DFT results

| Crystal | Symmetry | Theory | Remark | Result |
|---|---|---|---|---|
| tetragonal Ba₄O₁₂Ta₂TiZn | P4/mmm | r²SCAN | has imaginary modes | most negative vibrational frequency of the lattice -160 1/cm; phonon cut-off frequency ν_max 805 1/cm |
| tetragonal Ca₅OSb₃ | I4/mcm | r2SCAN+rVV10 | has imaginary modes | most negative vibrational frequency of the lattice -34 1/cm; phonon cut-off frequency ν_max 443 1/cm |
| Dy2O2Te | I4/mmm | r²SCAN | has imaginary modes | most negative vibrational frequency of the lattice -33 1/cm; phonon cut-off frequency ν_max 602 1/cm; maximum longitudinal phonon frequency at the Gamma point 559 1/cm |
| orthorhombic Cu₂La₂O₅ | Pbam | r²SCAN | has imaginary modes | most negative vibrational frequency of the lattice -34 1/cm; phonon cut-off frequency ν_max 632 1/cm; maximum longitudinal phonon frequency at the Gamma point 632 1/cm |
| tetragonal Ba₄O₅Pb | I4 | r²SCAN | has imaginary modes | most negative vibrational frequency of the lattice -70 1/cm; phonon cut-off frequency ν_max 493 1/cm; maximum longitudinal phonon frequency at the Gamma point 486 1/cm |
| orthorhombic AgCa₂S₄Sb | Fmm2 | r²SCAN | has imaginary modes | most negative vibrational frequency of the lattice -33 1/cm; phonon cut-off frequency ν_max 327 1/cm; maximum longitudinal phonon frequency at the Gamma point 324 1/cm |
| rhombohedral La₃O₁₄Ti₄Y | R-3m | r²SCAN | has imaginary modes | most negative vibrational frequency of the lattice -86 1/cm; phonon cut-off frequency ν_max 760 1/cm |
| cubic Ba₃O₄Sr | Pm-3m | r²SCAN | has imaginary modes | most negative vibrational frequency of the lattice -78 1/cm; phonon cut-off frequency ν_max 423 1/cm; maximum longitudinal phonon frequency at the Gamma point 423 1/cm |
| tetragonal Pa₂RaS₅ | I4/mcm | r2SCAN+rVV10 | has imaginary modes | most negative vibrational frequency of the lattice -37 1/cm |
| tetragonal BrCa₂FeO₃ | P4/nmm | r2SCAN+U+rVV10 | has imaginary modes | most negative vibrational frequency of the lattice -105 1/cm; phonon cut-off frequency ν_max 757 1/cm; maximum longitudinal phonon frequency at the Gamma point 751 1/cm |
| NiAs-type BeTe | P6₃/mmc | r²SCAN | has imaginary modes | most negative vibrational frequency of the lattice -224 1/cm; phonon cut-off frequency ν_max 389 1/cm |
| tetragonal AmF₈K₃ | I4/mmm | r²SCAN | has imaginary modes | most negative vibrational frequency of the lattice -89 1/cm; phonon cut-off frequency ν_max 490 1/cm |
| hexagonal Al₂CoZr₆ | P-62m | r²SCAN | has imaginary modes | most negative vibrational frequency of the lattice -41 1/cm; phonon cut-off frequency ν_max 309 1/cm |
| orthorhombic Ba₃Bi₂SSr | Immm | r2SCAN+rVV10 | has imaginary modes | most negative vibrational frequency of the lattice -32 1/cm; phonon cut-off frequency ν_max 318 1/cm; maximum longitudinal phonon frequency at the Gamma point 317 1/cm |
| orthorhombic Ag₃F₈Mn | C222 | r2SCAN+U | has imaginary modes | most negative vibrational frequency of the lattice -19 1/cm |
| trigonal AgBaF₆Ir | P312 | r²SCAN | has imaginary modes | most negative vibrational frequency of the lattice -41 1/cm; phonon cut-off frequency ν_max 539 1/cm |